First-principles data

r2SCAN gives the Ge_Ir + Ir_Ge antisite pair in IrGe (Pnma) (charge: 0) an E_f (close antisite pair) of 2.89 eV. r2SCAN predicts that O and P on each other's sites in chopinite Mg3(PO4)2 (P21/c) (charge: 0) (remark: ends as another defect, in which an exchanged atom lies far from the site that it was given) has an E_f (close antisite pair) of 13.94 eV. r2SCAN predicts that Mn and Ti on each other's sites in TiMn2P12 (C2/c) (charge: 0) has an E_f (close antisite pair) of 2.52 eV. r2SCAN gives the Cu_Ga + Ga_Cu antisite pair in chalcopyrite CuGaS2 (charge: 0) an E_f (close antisite pair) of 1.23 eV. r2SCAN predicts that Al and Hf on each other's sites in Hf2Al (I4/mcm) (charge: 0) has an E_f (close antisite pair) of 1.94 eV. r2SCAN gives the Ca_Si + Si_Ca antisite pair in CrB-type CaSi (charge: 0) an E_f (close antisite pair) of 4.61 eV. r2SCAN+rVV10 gives the N_O + O_N antisite pair in C22H24N4NiO8 (P-1) (charge: 0) (remark: ends as another defect, in which an exchanged atom lies far from the site that it was given) an E_f (close antisite pair) of 2.99 eV. r2SCAN gives the In_Pt + Pt_In antisite pair in L12 Pt3In (charge: 0) an E_f (close antisite pair) of 1.33 eV.